Calculated properties

r2SCAN meta-GGA gives the CsCl-type IrAl(110) / C11b WSi2(110) junction (bottom-to-top order, 11:8 surface-cell match, maximum strain 1.9%, 13° twist between close-packed rows of successive crystals) (remark: an idealized interface) a net Bader charge per area of the lower IrAl of -0.2 e/nm² and a net Bader charge per area of the upper WSi2 of 0.2 e/nm².